DFT results

According to DFT (PBEsol), the (11-20) surface of CoFe (R-3m) (7.4 Å film) has an average nearest-neighbor distance of 2.390 Å, a film thickness (nucleus to nucleus) of 6.221 Å and a separation of the closest pair of atoms of 2.335 Å. At the HSE06@PBE level, GaAlN2 (Pmn21) shows a calculated minimum direct band gap of 4.046 eV. According to AM05, Pt2Ni2SiGe3 (Pm) has a density of electronic states g(E) within roughly 0.4 eV on either side of the Fermi level of 0.337 states/eV per atom. At the DFT (PBEsol) level, the Va_Sc^{0} defect (site 1 of 2) in ordered Sc0.5In0.5N (#164) (pure-element reservoirs, 36-atom supercell) shows an E_f of 9.23 eV. At the DFT (PBEsol) level, a 2D sheet of ordered BiSbS1.5Te1.5 shows a unit-cell edge length a of 4.107 Å, a b of 7.107 Å and a z_max − z_min of the atomic positions of 7.208 Å. According to DFT (PBE), the (1 1 0) facet of LaB5P (#99) (film 11.9 angstroms in thickness) (remark: doubtful: the cells may differ in a second way, such as a distortion that only some of them made, so their differences needn't come from the stated change) has an E_surf of 0.75 J/m². At the DFT (PBEsol) level, the (1 1 0) facet of TaTiRu2 (#123) (film 8.7 angstroms in thickness) shows an E_surf of 2.54 J/m². According to DFT (PBE), rocksalt ScN has a density of electronic states g(E) within roughly 0.4 eV on either side of the Fermi level of 0.033 states/eV per atom.